compound & theory & remark & Cu self-interstitial migration energy along [1-40] [eV] \\
\hline
Cu self-diffusion along the Σ17 (410)[001] symmetric tilt grain boundary in fcc Cu & r2SCAN & this method missed its lab check; may depend on the cell's width & 2.68 \\